We ran HSE06 hybrid DFT on the La<sub>Zr</sub>–H<sub>i</sub> center in zircon-type ZrSiO<sub>4</sub> (charge -1, spin 1/2, about C1 symmetry, nucleus: La with 8 O at 2.31 to 2.57 Å, part of the defect, 3.74 Å from the atom with the most spin) (remark: hardly checked against measurements for such a metal; this charge is never the stable one; the isotropic part lacks core polarization) and found that its smallest-magnitude principal value of the HFC tensor A(¹³⁹La) is 0.00 MHz, its intermediate-magnitude principal value of the HFC tensor A(¹³⁹La) is -0.85 MHz and its lanthanum-139 principal hyperfine constant A<sub>zz</sub> (largest in magnitude) is -1.01 MHz. We ran HSE06 hybrid DFT on the F<sub>O</sub>–Va<sub>O</sub> center in A-type lanthanum oxide (charge -2, spin 3/2, on the O site with 6 La at a mean 2.73 Å and the O site with 4 La at a mean 2.39 Å, about Cs symmetry, nucleus: La with 6 O at 2.31 to 2.73 Å and 1 F at 2.96 Å, 3.83 Å from the atom with the most spin) (remark: hardly checked against measurements for such a metal; the ground state is unsure; the orbital term is left out, and may be large; the isotropic part lacks core polarization) and found that its smallest-magnitude principal value of the HFC tensor A(¹³⁹La) is 72.3 MHz, its intermediate-magnitude principal value of the HFC tensor A(¹³⁹La) is 72.4 MHz and its lanthanum-139 principal hyperfine constant A<sub>zz</sub> (largest in magnitude) is 98.3 MHz. When La on Hf's site next to Y on Hf's site in HfSiO4 (space group I41/amd) (charge 0, spin 1, about C1 symmetry, nucleus: La with 8 O at 2.29 to 2.48 Å, part of the defect, 4.84 Å from the atom with the most spin) is calculated with HSE06 hybrid DFT (remark: the defect's images may have set the spin's place; the isotropic part lacks core polarization), the smallest-magnitude principal value of the HFC tensor A(¹³⁹La) is -0.73 MHz, the intermediate-magnitude principal value of the HFC tensor A(¹³⁹La) is 12.3 MHz and the lanthanum-139 principal hyperfine constant A<sub>zz</sub> (largest in magnitude) is 54.8 MHz. We ran HSE06 hybrid DFT on La on Al's site next to interstitial H in alpha-Al2O3 (space group R-3c) (charge 0, spin 1/2, about C1 symmetry, nucleus: La with 9 O at 2.14 to 2.89 Å and 1 H at 2.82 Å, part of the defect, 2.82 Å from the atom with the most spin) (remark: this charge is never the stable one; the isotropic part lacks core polarization) and found that its smallest-magnitude principal value of the HFC tensor A(¹³⁹La) is -10.1 MHz, its intermediate-magnitude principal value of the HFC tensor A(¹³⁹La) is -10.6 MHz and its lanthanum-139 principal hyperfine constant A<sub>zz</sub> (largest in magnitude) is -12.8 MHz. When the La<sub>Zr</sub>–Y<sub>Zr</sub> center in monoclinic zirconia (charge -1, spin 1/2, about C1 symmetry, nucleus: La with 7 O at 2.26 to 2.45 Å, part of the defect, 2.31 Å from the atom with the most spin) is calculated with HSE06 hybrid DFT (remark: this charge is never the stable one; the isotropic part lacks core polarization), the smallest-magnitude principal value of the HFC tensor A(¹³⁹La) is 112 MHz, the intermediate-magnitude principal value of the HFC tensor A(¹³⁹La) is 113 MHz and the lanthanum-139 principal hyperfine constant A<sub>zz</sub> (largest in magnitude) is 263 MHz. When the La<sub>Hf</sub>–W<sub>Hf</sub> center in monoclinic hafnium oxide (charge 0, spin 1/2, about C1 symmetry, nucleus: La with 7 O at 2.25 to 2.44 Å, part of the defect, 3.36 Å from the atom with the most spin) is calculated with HSE06 hybrid DFT (remark: hardly checked against measurements for such a metal; the isotropic part lacks core polarization), the smallest-magnitude principal value of the HFC tensor A(¹³⁹La) is 12.4 MHz, the intermediate-magnitude principal value of the HFC tensor A(¹³⁹La) is 13.0 MHz and the lanthanum-139 principal hyperfine constant A<sub>zz</sub> (largest in magnitude) is 16.8 MHz. We ran HSE06 hybrid DFT on the La<sub>Zr</sub>–N<sub>O</sub> center in ordered Hf<sub>0.5</sub>Zr<sub>0.5</sub>O<sub>2</sub> (space group Pc, no. 7) (polar orthorhombic phase, Hf and Zr in alternate (001) planes, charge +1, spin 1/2, on the O site with 2 Hf and 2 Zr at a mean 2.19 Å, about C1 symmetry, nucleus: La with 7 O at 2.26 to 2.73 Å and 1 N at 2.67 Å, part of the defect, 2.67 Å from the atom with the most spin) (remark: the isotropic part lacks core polarization) and found that its smallest-magnitude principal value of the HFC tensor A(¹³⁹La) is -4.19 MHz, its intermediate-magnitude principal value of the HFC tensor A(¹³⁹La) is -8.91 MHz and its lanthanum-139 principal hyperfine constant A<sub>zz</sub> (largest in magnitude) is -14.0 MHz.